Computed values

r2SCAN meta-GGA run on LiSbSeS (space group #9) finished: electron effective mass along b = 0.048 m_e, electron effective mass along the c axis = 0.11 m_e, electron effective mass m* parallel to the reciprocal axis a* = 0.97 m_e
r2SCAN meta-GGA run on Lu3C2H (space group #71) finished: volume-normalised absorption cross-section of a small spherical particle in water over 400–700 nm = 12 μm²/μm³, volume-normalised absorption cross-section of a small spherical particle in water over 700–1350 nm = 4.8 μm²/μm³